DFT results

Na₂SrUBr₈ (P2/m) by r²SCAN+U -> electron m* at 4° relative to [101] 6.6 mₑ, electron m* at 7° relative to [101̄] 34 mₑ, electron effective mass along the b axis 36 mₑ
RbAg₂VO₄ (I4̄2m) by r²SCAN -> valence-band separation E_v1 − E_v2 0.57 eV